DFT results

Formula & System & Functional & Remark & Result \\
\hline
perovskite BaTiO3 with 5 Hf for Ti in 8 formula units & one quasi-random cell, stress-free, space group Pm, pseudocubic axes a ≤ b ≤ c & DFT (LDA) & not checked against measurements; includes local shifts around the defects & average polar displacement of Ti along a 0.000 angstrom; polar displacement parallel to b averaged over titanium sites 0.098 angstrom; average polar displacement of Ti along c 0.099 angstrom \\
Sn-doped rutile TiO$_2$ (1 Sn replacing Ti in 8 formula units) & (110) film clamped to the lattice of MoO2, space group Cm, the ideal rutile cell's axes a ≤ b & DFT-PBEsol & not checked against measurements; undoped rutile TiO2 comes out much too soft; includes local shifts around the defects & average polar displacement of Ti along a 0.031 angstrom; polar displacement parallel to b averaged over titanium sites 0.031 angstrom; average polar displacement of Ti along c 0.001 angstrom \\
anatase polymorph of TiO$_2$ with substitution of 1 Ti by Ta and 1 O by N in every 8 formula units & lowest arrangement found, stress-free, space group Cm, the ideal anatase cell's axes a ≤ b & DFT (LDA) & not checked against measurements; includes local shifts around the defects & average polar displacement of Ti along a 0.000 angstrom; polar displacement parallel to b averaged over titanium sites 0.005 angstrom; average polar displacement of Ti along c 0.024 angstrom; formal-charge ionic polarization 3.8 μC/cm2 \\
perovskite SrTiO3 with 1 Y for Ti and 1 F for O in 8 formula units & lowest arrangement found, stress-free, space group P1, pseudocubic axes a ≤ b ≤ c & DFT-PBEsol & not checked against measurements; omits the quantum motion that keeps real SrTiO3 non-polar; includes local shifts around the defects & average polar displacement of Ti along a 0.079 angstrom; polar displacement parallel to b averaged over titanium sites 0.092 angstrom; average polar displacement of Ti along c 0.093 angstrom \\
rutile TiO2 with 2 Sc for Ti and 1 O vacancy in 8 formula units & lowest arrangement found, (101) film clamped to the lattice of SnO2, space group P1, the ideal rutile cell's axes & DFT (LDA) & not checked against measurements; undoped rutile TiO2 comes out much too soft; includes local shifts around the defects & average polar displacement of Ti along a 0.059 angstrom; polar displacement parallel to b averaged over titanium sites 0.059 angstrom; average polar displacement of Ti along c 0.001 angstrom; formal-charge ionic polarization 7.4 μC/cm2 \\
a (100) superlattice of rutile TiO2 and SnO2 & 3 and 1 cation planes in turn, stress-free, space group P2, the ideal rutile cell's axes & r²SCAN+rVV10 & not checked against measurements; functionals disagree on whether it's polar; undoped rutile TiO2 comes out much too soft & average polar displacement of Ti along a 0.000 angstrom; polar displacement parallel to b averaged over titanium sites 0.000 angstrom; average polar displacement of Ti along c 0.049 angstrom \\
Ge-doped rutile TiO$_2$ (1 Ge replacing Ti in 8 formula units) & (110) film at +2% biaxial strain, space group Cm, the ideal rutile cell's axes a ≤ b & DFT-PBEsol & not checked against measurements; functionals disagree on whether it's polar; for one orientation of the dopants; undoped rutile TiO2 comes out much too soft; includes local shifts around the defects & average polar displacement of Ti along a 0.021 angstrom; polar displacement parallel to b averaged over titanium sites 0.021 angstrom; average polar displacement of Ti along c 0.043 angstrom \\
anatase-type TiO$_2$ containing 1 oxygen vacancy and 2 Ti-site Er for every 8 formula units & lowest arrangement found, stress-free, space group P1, the ideal anatase cell's axes a ≤ b & DFT-PBEsol & not checked against measurements; the anatase cell is probably only metastable; the anatase cell is partly reconstructed; an anion lies between two sites, so this means little; includes local shifts around the defects & average polar displacement of Ti along a 0.043 angstrom; polar displacement parallel to b averaged over titanium sites 0.001 angstrom; average polar displacement of Ti along c 0.056 angstrom; formal-charge ionic polarization 13.8 μC/cm2 \\
oxygen-deficient Nd-doped rutile TiO$_2$ (2 Ti-site Nd and 1 O vacancy in 12 f.u.) & lowest arrangement found, stress-free, space group P1, the ideal rutile cell's axes a ≤ b & DFT-PBEsol & not checked against measurements; the rutile cell is partly reconstructed; the rutile cell can't hold a distortion that may lower it; an anion lies between two sites, so this means little; undoped rutile TiO2 comes out much too soft; includes local shifts around the defects & average polar displacement of Ti along a 0.087 angstrom; polar displacement parallel to b averaged over titanium sites 0.073 angstrom; average polar displacement of Ti along c 0.014 angstrom \\
CaTiO$_3$ perovskite with 2 Y on Ca sites and 1 calcium vacancy per 8 f.u. & lowest arrangement found, stress-free, space group Pm, pseudocubic axes a ≤ b ≤ c & r²SCAN+rVV10 & not checked against measurements; the perovskite cell's tilts and polarity may come from its cation order; includes local shifts around the defects & average polar displacement of Ti along a 0.042 angstrom; polar displacement parallel to b averaged over titanium sites 0.000 angstrom; average polar displacement of Ti along c 0.087 angstrom \\
perovskite compound SrTiO$_3$ & (111) film at 0% biaxial strain, space group R3c, pseudocubic axes a ≤ b ≤ c & r²SCAN+rVV10 & not checked against measurements; functionals disagree on whether it's polar; its symmetry isn't settled; omits the quantum motion that keeps real SrTiO3 non-polar & average polar displacement of Ti along a 0.031 angstrom; polar displacement parallel to b averaged over titanium sites 0.034 angstrom; average polar displacement of Ti along c 0.034 angstrom \\
rutile TiO2 with 1 Ga for Ti and 1 interstitial H in 8 formula units & lowest arrangement found, stress-free, space group P1, the ideal rutile cell's axes a ≤ b & DFT-PBEsol & not checked against measurements; undoped rutile TiO2 comes out much too soft; includes local shifts around the defects & average polar displacement of Ti along a 0.042 angstrom; polar displacement parallel to b averaged over titanium sites 0.018 angstrom; average polar displacement of Ti along c 0.060 angstrom \\
superlattice of alternating (001) layers of perovskite SrTiO$_3$ and CaTiO$_3$ & 1 and 1 cation planes in turn, stress-free, space group Pmc21, pseudocubic axes a ≤ b & r²SCAN+rVV10 & not checked against measurements; omits the quantum motion that keeps real SrTiO3 non-polar & average polar displacement of Ti along a 0.065 angstrom; polar displacement parallel to b averaged over titanium sites 0.065 angstrom; average polar displacement of Ti along c 0.000 angstrom \\
(Be, Ta) co-doped rutile TiO$_2$ with 1 Be and 2 Ta on Ti sites in 8 formula units & lowest arrangement found, stress-free, space group Cm, the ideal rutile cell's axes a ≤ b & DFT-PBEsol & not checked against measurements; the rutile cell is partly reconstructed; undoped rutile TiO2 comes out much too soft; includes local shifts around the defects & average polar displacement of Ti along a 0.026 angstrom; polar displacement parallel to b averaged over titanium sites 0.028 angstrom; average polar displacement of Ti along c 0.000 angstrom \\
(Al, V) co-doped rutile TiO$_2$ with 1 Al and 1 V on Ti sites in 16 formula units & lowest arrangement found, stress-free, space group Cm, the ideal rutile cell's axes a ≤ b & r²SCAN+rVV10 & not checked against measurements; undoped rutile TiO2 comes out much too soft; includes local shifts around the defects & average polar displacement of Ti along a 0.008 angstrom; polar displacement parallel to b averaged over titanium sites 0.008 angstrom; average polar displacement of Ti along c 0.024 angstrom \\
anatase-type TiO$_2$ containing 1 oxygen vacancy and 1 Ti-site Sr for every 8 formula units & lowest arrangement found, stress-free, space group P1, the ideal anatase cell's axes a ≤ b & DFT (LDA) & not checked against measurements; the anatase cell is probably only metastable; the anatase cell is partly reconstructed; includes local shifts around the defects & average polar displacement of Ti along a 0.081 angstrom; polar displacement parallel to b averaged over titanium sites 0.107 angstrom; average polar displacement of Ti along c 0.167 angstrom; formal-charge ionic polarization 33.2 μC/cm2 \\
TiO$_2$ in the rutile structure with Al on 1 of the Ti sites and F on 1 of the O sites in 8 formula units & lowest arrangement found, (101) film clamped to the lattice of SnO2, space group P1, the ideal rutile cell's axes & DFT (LDA) & not checked against measurements; for one orientation of the dopants; undoped rutile TiO2 comes out much too soft; includes local shifts around the defects & average polar displacement of Ti along a 0.095 angstrom; polar displacement parallel to b averaged over titanium sites 0.011 angstrom; average polar displacement of Ti along c 0.103 angstrom \\
8-formula-unit SrTiO$_3$ perovskite supercell with 3 La substituted for Sr and 3 Al for Ti & one quasi-random cell, stress-free, space group P1, pseudocubic axes a ≤ b ≤ c & r²SCAN+rVV10 & not checked against measurements; omits the quantum motion that keeps real SrTiO3 non-polar; includes local shifts around the defects & average polar displacement of Ti along a 0.003 angstrom; polar displacement parallel to b averaged over titanium sites 0.005 angstrom; average polar displacement of Ti along c 0.021 angstrom; formal-charge ionic polarization 0.4 μC/cm2 \\
rutile TiO$_2$ with 2 Ti replaced by Al and 2 interstitial lithium in a supercell of 8 formula units & lowest arrangement found, stress-free, space group C2, the ideal rutile cell's axes a ≤ b & r²SCAN+rVV10 & not checked against measurements; undoped rutile TiO2 comes out much too soft; includes local shifts around the defects & average polar displacement of Ti along a 0.000 angstrom; polar displacement parallel to b averaged over titanium sites 0.000 angstrom; average polar displacement of Ti along c 0.023 angstrom; formal-charge ionic polarization 0.7 μC/cm2 \\
oxygen-deficient Sc-doped rutile TiO$_2$ (2 Ti-site Sc and 1 O vacancy in 8 f.u.) & lowest arrangement found, (110) film clamped to the lattice of RuO2, space group Imm2, the ideal rutile cell's axes a ≤ b & r²SCAN+rVV10 & not checked against measurements; for one orientation of the dopants; undoped rutile TiO2 comes out much too soft; includes local shifts around the defects & average polar displacement of Ti along a 0.073 angstrom; polar displacement parallel to b averaged over titanium sites 0.073 angstrom; average polar displacement of Ti along c 0.000 angstrom; formal-charge ionic polarization 12.0 μC/cm2 \\
Ruddlesden-Popper-type Sr$_2$TiO$_4$ with lead substituting for 1 of the strontium atoms in 4 formula units & stress-free, space group Cm, the ideal Ruddlesden-Popper cell's axes a ≤ b & r²SCAN+rVV10 & not checked against measurements; includes local shifts around the defects & average polar displacement of Ti along a 0.000 angstrom; polar displacement parallel to b averaged over titanium sites 0.026 angstrom; average polar displacement of Ti along c 0.002 angstrom \\
8-formula-unit SrTiO$_3$ perovskite supercell with 1 Mg substituted for Ti and 2 La for Sr & lowest arrangement found, stress-free, space group P1, pseudocubic axes a ≤ b ≤ c & DFT-PBEsol & not checked against measurements; functionals disagree on how polar it is; omits the quantum motion that keeps real SrTiO3 non-polar; includes local shifts around the defects & average polar displacement of Ti along a 0.040 angstrom; polar displacement parallel to b averaged over titanium sites 0.034 angstrom; average polar displacement of Ti along c 0.050 angstrom \\
oxygen-deficient Al-doped rutile TiO$_2$ (2 Ti-site Al and 1 O vacancy in 8 f.u.) & lowest arrangement found, (001) film at -2% biaxial strain, space group Cm, the ideal rutile cell's axes a ≤ b & DFT-PBEsol & not checked against measurements; undoped rutile TiO2 comes out much too soft; includes local shifts around the defects & average polar displacement of Ti along a 0.035 angstrom; polar displacement parallel to b averaged over titanium sites 0.035 angstrom; average polar displacement of Ti along c 0.048 angstrom; formal-charge ionic polarization 12.3 μC/cm2 \\
4-formula-unit SrTiO$_3$ perovskite supercell with 3 Ba substituted for Sr & lowest arrangement found, (110) film clamped to the lattice of SrRuO3, space group Pmm2, pseudocubic axes a ≤ b & DFT-PBEsol & not checked against measurements; for one orientation of the dopants; omits the quantum motion that keeps real SrTiO3 non-polar; includes local shifts around the defects & average polar displacement of Ti along a 0.098 angstrom; polar displacement parallel to b averaged over titanium sites 0.098 angstrom; average polar displacement of Ti along c 0.000 angstrom \\